Computed values

- amorphous In-Ga-Zn oxide (In:Ga:Zn = 2:1:2), O atom (bonded to 2 In, 1 Ga and 1 Zn at 1.86 to 2.49 Å), defect-free, quenched sample 3: HSE06 on r²SCAN geometries (remark: such values missed their lab check; a learned potential made the glass) oxygen-17 quadrupolar coupling C_Q 3.16 MHz
- amorphous In-Ga-Zn oxide (In:Ga:Zn = 5:1:6), O atom (bonded to 2 In and 1 Zn at 1.99 to 2.16 Å), defect-free, quenched sample 2: r²SCAN (remark: such values missed their lab check; a learned potential made the glass) oxygen-17 quadrupolar coupling C_Q 4.49 MHz, asymmetry η_Q of the quadrupole coupling tensor 0.43
- a-InGaZnO4 cooled at a rate of 270 × 10¹² K/s, O atom (bonded to 1 In, 2 Ga and 1 Zn at 1.90 to 2.27 Å), defect-free, quenched sample 7: HSE06 on r²SCAN geometries (remark: such values missed their lab check; a learned potential made the glass; the sign means little, as η is near 1) oxygen-17 quadrupolar coupling C_Q -2.20 MHz
- a-In–Ga–Zn–O with cation ratio In:Ga:Zn = 1:2:1, O atom (bonded to 1 In, 1 Ga and 1 Zn; 3.32 Å from the defect) at interstitial H (charge -1; as H on metal; nearest metals In at 1.8 Å, In at 2.6 Å, In at 3.2 Å, In at 3.4 Å and Ga at 3.4 Å): r²SCAN (remark: such values missed their lab check; a learned potential made the glass; usually not the lowest form at this charge) oxygen-17 quadrupolar coupling C_Q 4.76 MHz, asymmetry η_Q of the quadrupole coupling tensor 0.43
- amorphous Ga-Zn oxide (Ga:Zn = 1:1), O atom (bonded to 1 Ga and 2 Zn at 1.80 to 1.95 Å), defect-free, quenched sample 2: LAK on r²SCAN geometries (remark: such values missed their lab check; a learned potential made the glass) oxygen-17 quadrupolar coupling C_Q 3.98 MHz
- amorphous In-Zn oxide (In:Zn = 1:5), O atom (bonded to 1 In and 3 Zn; 2.73 Å from the defect) at interstitial H (charge -1; as H on metal; nearest metals Zn at 1.6 Å, In at 2.1 Å, Zn at 2.6 Å, Zn at 3.2 Å and Zn at 3.2 Å): HSE06 on r²SCAN geometries (remark: such values missed their lab check; a learned potential made the glass; usually not the lowest form at this charge) oxygen-17 quadrupolar coupling C_Q 1.96 MHz
- amorphous gallium zinc oxide with an atomic Ga:Zn ratio of 1:5, O atom (bonded to 4 Zn; 2.81 Å from the defect) at an O vacancy (charge 0; the missing O was bonded to 2 Ga and 1 Zn; nearest metals Ga at 1.4 Å, Ga at 1.6 Å, Zn at 1.7 Å, Zn at 3.3 Å and Zn at 3.4 Å): r²SCAN (remark: such values missed their lab check; a learned potential made the glass) oxygen-17 quadrupolar coupling C_Q 1.64 MHz, asymmetry η_Q of the quadrupole coupling tensor 0.49
- a-In–Ga–Zn–O with cation ratio In:Ga:Zn = 1:1:2, O atom (bonded to 1 In, 1 Ga and 2 Zn; 3.51 Å from the defect) at interstitial H (charge -1; as a hydroxyl; nearest metals Zn at 2.4 Å, Zn at 2.5 Å, Zn at 2.6 Å, In at 2.8 Å and Zn at 3.1 Å): HSE06 on r²SCAN geometries (remark: such values missed their lab check; a learned potential made the glass; it may ionize in a larger cell; metals trap two of the electrons, and in HSE06 such forms are almost never as stable as charge +1) oxygen-17 quadrupolar coupling C_Q 2.82 MHz